Computed values

LaSnBi(150) surface (No. 63) / r²SCAN / surface energy γ 0.75 J/m2
Cu3FeS8 (No. 148) / r2SCAN+rVV10 / volume per atom 15.1 Å³ per atom
KSnCl3 (Pm-3m), (221) surface / r2SCAN+rVV10 (remark: perhaps lowered by a distortion) / surface energy γ 0.05 J/m2
SrCd2As2 (P-3m1), (10-12) surface / r2SCAN+rVV10 / surface energy γ 0.77 J/m2
TaRuSb (F-43m) / r2SCAN+rVV10 / total magnetic moment per atom 0.00 μ_B/atom
HfSe2S(10-3) surface (No. 11) / r²SCAN (remark: perhaps lowered by a distortion) / surface energy γ 0.11 J/m2
CaMgF4 (No. 13) / AFQMC on cohesion (against r2SCAN) / AFQMC correction to the cohesive energy -0.06 eV atom⁻¹
Sr2CuFeSn2O6 (Pnc2) / r2SCAN+U / total magnetic moment per atom 0.00 μ_B/atom